Q: What does r2SCAN-D4//ωB97X-D3(BJ) give for the gas-phase dissociative ionization e⁻ + Y(NH2)(NEtMe)2 → Y(NH2)(NEtMe)⁺ (rearranged) + NEtMe + 2 e⁻ (remark: not checked against measurements)?
A: The thermochemical reaction threshold ΔE(0 K) is 8.43 eV.

Q: What does rev-vdW-DF2//r2SCAN+rVV10 give for the removal of one surface atom as HfF4(g) on rearranged form of amorphous HfO2 with F, after adsorbing 5.0 HF per nm² (1.20 nm² cell) (remark: not checked against measurements; a rebuilt layer, which a real surface needn't reach; an upper bound; one patch of a glass that a learned potential made)?
A: The energy required for removal at the least strongly held site found, any ligands being taken from the surface is 2.56 eV.

Task: estimate the r2SCAN with semicore states result for an O atom (bonded to 4 Zn at 1.96 to 2.03 Å) (the lower in coupling of 2 such) in amorphous GaZnO_x (Ga/Zn = 1/5) (defect-free, melt-quenched sample 3) (remark: such values missed their lab check; a learned potential made the glass).
Answer: ¹⁷O quadrupolar coupling constant C_Q -1.16 MHz

Task: estimate the DFT-HSE06 result for Pca2₁ HfO2 with La on 6.25% and V on 6.25% of the cation sites (zero external stress, one Hf28La2V2O64 SQS supercell, one domain, index 1 for the long axis and 3 for the polar axis, pointing along P relative to fluorite) (remark: not checked against measurements; uncertain, as one strain is very soft; functionals disagree widely).
Answer: piezo coefficient d33 0.1 pm/V

Task: estimate the ωB97M-V/SMD//B3LYP-D4 with 12 explicit outer waters and a learned potential's vibrations result for the aqueous conversion of [Bi(CH3N5)2(OH)2(H2O)2]⁺ (octahedral, singlet, ligand bound by 2 ring N, protonated at ring N ×2) to [Bi(CH2N5)(CH3N5)(OH)(H2O)3]⁺ (octahedral, singlet, ligand bound by 2 ring N, protonated at ring N) (balanced by liquid water; ligand, in any protonation state: 5-aminotetrazolate) (remark: not checked against measurements; unsure by about 10 kJ/mol).
Answer: standard Gibbs free energy change at 25 °C 14.0 kJ mol⁻¹

Q: What does DFT-r2SCAN give for a C-for-Al substitution in AlN (charge 0, Cs symmetry, local vibrational mode: the 2nd highest of 3)?
A: The ¹²C→¹³C isotope shift of the harmonic frequency for the defect's C atom is -23.0 cm⁻¹.

Task: estimate the RPBE ΔSCF on r2SCAN+rVV10 geometries result for a Mo atom (in F5Mo; bonded to 5 F, and to Cu of the surface) of the adsorbed product of the step MoF6 → MoF5* + F* on clean Cu(111) surface (surface concentration Γ = 1.14 nm⁻²) (remark: its lab check passed, but had no case like this; may be in another magnetic state; its calibration, in a metal, may not carry over; the product may have lower forms; less sure for a transition metal in a compound).
Answer: Mo 3d5/2 binding energy (referenced to the Fermi level, calibrated to one measured line) 229.13 eV

Q: What does rev-vdW-DF2//r2SCAN+rVV10 give for the reaction O-H* + O-AlMeCl* → (O)2AlCl* + CH4 (later ligand exchange; following O-H* + AlMe2Cl → O-AlMeCl* + CH4; the grafted Al is bonded to one O and two OH of the surface) on amorphous Ta2O5 with a surface OH concentration of 4.7 per nm² (1.27 nm² simulation cell) (remark: not checked against measurements; one patch of a glass that a learned potential made)?
A: The reaction energy to the separated products is -0.30 eV, the ΔE_rxn (separated products, best site found) is -0.55 eV, the reaction energy to the adsorbed products, before desorption is -0.47 eV and the product desorption energy is 0.17 eV.

Task: estimate the rev-vdW-DF2 result for the reaction Ru(Me-amd)2(CO)2* → Ru(CH3NC(CH3)NCH2)(Me-amd)(CO)2* + H* on Al-terminated RuAl(100) precovered with 1.9 CH3CH(CH2)CH3 per nm² (1.61 nm² cell, Me-amd: N,N'-dimethylacetamidinate) (remark: this method missed its lab check on clean surfaces' barriers).
Answer: activation energy (Ea) relative to the adsorbed reactant state 1.17 eV

Q: What does DFT-r2SCAN give for the complex formed by a Be-for-Al substitution and an O-for-As substitution in AlAs (charge 0, C3v symmetry, local vibrational mode: the 2nd highest of 7, 2-fold degenerate)?
A: The kinetic energy distribution (KED) fraction for the O atom in the defect is 0.74, the proportion of the vibrational mode's kinetic energy carried by an Al neighbour 1.93 Å away from the O of the defect (greatest share of 3 such neighbours) is 0.07, the mode kinetic energy fraction on Al at 1.93 Å from the defect O atom (2nd highest value among 3 such neighbors) is 0.07 and the kinetic energy distribution (KED) fraction for the 3rd most contributing of 3 Al atoms located 1.93 Å from the defect O is 0.06.

Task: estimate the ωB97M-V/SMD//B3LYP-D4 result for aqueous-phase Si–N bond scission by H3PO4 + H3O⁺ in the SiCN model cluster Si(CH2SiH3)(OH)2-NHSiH3 (3 extra explicit H2O, [preassociated etchant] = 1 M, associative mechanism) (remark: this method missed its lab check; the change with temperature is unreliable; ωB97M-V's Si-N barriers are far below those from measured etch rates).
Answer: ΔG‡(80 °C, largest rise from reactants or any earlier minimum) 57.0 kJ mol⁻¹, log10 of the reaction rate per bond in 1/s from the Eyring equation at 80 °C with the preassociated etchant complex at 1 M 4.4, ΔG‡(160 °C, largest rise from reactants or any earlier minimum) 76.2 kJ mol⁻¹ and log10 of the reaction rate per bond in 1/s from the Eyring equation at 160 °C with the preassociated etchant complex at 1 M 3.8

Q: What does r2SCAN+rVV10 give for the etch step CH2F2(g) → CH2F (on 1 Al and 1 O) + F (on 1 Al) (CH2F2 breaking its C-F bond) on α-Al2O3 (1-102) surface without adsorbates (lateral cell size: 1.22 nm²)?
A: The slab HOMO energy vs. vacuum before the reaction step is -6.57 eV, the slab LUMO energy vs. vacuum before the reaction step is -1.81 eV and the change in outward dipole moment per cell from the initial surface to the transition state is 0.10 e Å.

Q: What does PBEsol on r2SCAN geometries give for F on O's site (1.8 Å into the amorphous HfO2 from the electrode's outer plane; nearest its centre are F at 0.0 Å, Al at 1.9 Å and Hf at 2.3 Å) in a stack of Ti3AlC(001)/a-HfO2/Ti3AlC(001) MIM structure (remark: atoms' shifts narrowly missed their lab check; one small model of the interface; the stack's own moments are left out)?
A: The defect-induced O 1s core-level binding energy shift (initial-state approximation, single atom at 3.2 Å from the defect centre, lower-valued of 2 groups there) is 0.06 eV, the initial-state O 1s core-level shift (CLS) in binding energy due to the defect for a single atom at 3.2 Å from its centre (higher in value of 2 inequivalent sites there) is 0.21 eV, the change in initial-state Ti 2p binding energy caused by the defect at one atom 3.2 Å from its centre is -0.15 eV, the change in initial-state O 1s binding energy caused by the defect at one atom 3.3 Å from its centre is 0.01 eV, the change in initial-state O 1s binding energy caused by the defect at one atom 3.4 Å from its centre is 0.03 eV and the change in initial-state Ti 2p binding energy caused by the defect at one atom 3.5 Å from its centre is 0.03 eV.

Task: estimate the DFT-PBEsol result for the band of the C-C stretch of CH3 bonded to C (the lower in wavenumber of 2 such; one mode per cell) at the reacting site after the step O-H* + Ru(EtCp)(dmpd) → O-Ru(dmpd)* + EtCpH (dmpd = 2,4-dimethylpentadienyl) on α-cristobalite SiO2(101) with 4.9 single silanols per nm² (1.6 nm² cell) (remark: not checked against measurements; the product may have lower forms).
Answer: IR intensity per cell with the field normal to the surface 0.0 km/mol

Q: What does r2SCAN+rVV10 give for the reaction P=O + H2 → P(H)-OH of one molecule with one P=O bond in P-doped amorphous SiO2 (PSG) with eight Si atoms for every P atom (simulation cell Si32P4O74) (at one 1.46 Å bond picked for a low transition state, with the attacked P bonded to 4 O, and the double bond's O to 1 P, in the product) (remark: the glass is a bond-switching model)?
A: The P–O separation, attacked P to the O of the double bond is 1.70 Å, the P(attacked)–H(attacking, from the molecule) distance is 1.40 Å, the r(attacking H···transferred H) is 2.18 Å and the distance between the O of the double bond and the transferred H is 0.97 Å.

Q: What does r2SCAN+rVV10 give for the band of the bend of OH bonded to Ga and In (the highest in wavenumber of 4 such; one mode per cell) at the reacting site before the step O-H* + O-WF5* → (O)2WF4* + HF (earlier: WF6 binds at O-H and loses F as HF) on amorphous InGaZnO4 with 6.9 OH per nm² (1.2 nm² cell) (remark: not checked against measurements; one small patch, and a learned potential made the glass)?
A: The IR intensity per cell with the field normal to the surface is 5.4 km/mol.

Q: What does rev-vdW-DF2 on r2SCAN+rVV10 geometries give for one Ar atom in Hf2Si2O5N2 (amorphous) (remark: not checked against measurements; a learned potential made the glass; in some cells what the saddle joins is unconfirmed, or the top is approximate, as no saddle converged, or the energy may include a settling of the glass)?
A: The overall diffusion barrier along the optimal minimum-energy path (MEP) through the glass, referenced to the lowest-energy site (5-cell median) is 3.06 eV.

Task: estimate the RPBE on rescaled rev-vdW-DF2 geometries result for Ti substituting for one Al atom at a depth of 2.9 Å in Al-terminated NiAl(100) (remark: the same calculation in rev-vdW-DF2 missed its lab check on pure metals).
Answer: energy of the impurity at this site relative to the same kind of site 5.7 Å deep (negative means more stable here) -0.15 eV

Q: What does PBEsol ΔSCF on r2SCAN geometries give for the complex formed by a P-for-Se substitution and a Re-for-W substitution in 2H-Se2W (space group P63/mmc, No. 194) (2H polytype, at the measured lattice, charge 0, atom: Re with 1 P at 2.42 Å and 5 Se at 2.50 to 2.51 Å, part of the defect) (remark: such values missed their lab check, which had only other elements; the frozen core may make Re's shifts too large)?
A: The Re 4f core-level binding energy shift relative to substitutional Re on the W site in charge state +1 is -0.53 eV.

Task: estimate the DFT-r2SCAN result for a Ce-for-Pb substitution in tetragonal O3PbTi (space group P4mm, No. 99).
Answer: cerium Bader net charge at a total defect charge of +2 2.45 e and cerium Bader net charge at a total defect charge of +1 2.19 e

Task: estimate the DFT-r2SCAN result for Pd_i migration in B2Zr (space group P6/mmm, No. 191) (remark: not checked against measurements).
Answer: migration barrier within the (001) plane 3.37 eV, Em (3D), upper bound 3.49 eV, energy cost of the true interstitial over the most stable form, where it replaces a host atom on its site 3.02 eV and activation energy for migration as a true interstitial, with no stop on a host atom's site 0.35 eV

Q: What does r2SCAN with HSE06 band edges give for Pt in an interstitial position in rhombohedral FOY (space group R-3m, No. 166) (remark: a lower state may be missing; such peaks were too low in GaN)?
A: The vertical emission energy for radiative electron capture by the +2 state is 1.66 eV.

Q: What does DD-r2SCAN give for the complex formed by a Mg-for-Si substitution and interstitial C in 4H-CSi (Si_k site, net magnetic moment 0 μB when the charge is 0 and 1 μB when it is -1) (remark: such values missed their lab check)?
A: The structural relaxation energy of the q = 0 state from the atomic positions of the q = -1 state is 0.76 eV, the Huang-Rhys parameter for charge state 0, from the relaxed geometry of charge state -1 is 13, the ħω_eff, charge state q = 0, along the 0/-1 configuration coordinate is 53 meV, the structural relaxation energy of the q = -1 state from the atomic positions of the q = 0 state is 0.71 eV, the Huang-Rhys parameter for charge state -1, from the relaxed geometry of charge state 0 is 10 and the ħω_eff, charge state q = -1, along the 0/-1 configuration coordinate is 66 meV.

Q: What does LAK on r2SCAN geometries give for an O atom (neighbours Ga at 1.86 Å (which has 4 O), In at 2.07 Å (5 O), In at 2.08 Å (6 O); 2.48 Å from the defect) at interstitial H (charge -1; as H on metal; nearest metals In at 1.7 Å, Ga at 2.6 Å, In at 2.7 Å, Ga at 2.8 Å and Zn at 2.8 Å) in In-Ga-Zn oxide (amorphous, 1:4:1 metal atomic ratio) (remark: such values missed their lab check; a learned potential made the glass; usually not the lowest form at this charge)?
A: The ¹⁷O quadrupolar coupling constant C_Q is 5.45 MHz and the quadrupolar asymmetry parameter ηQ is 0.47.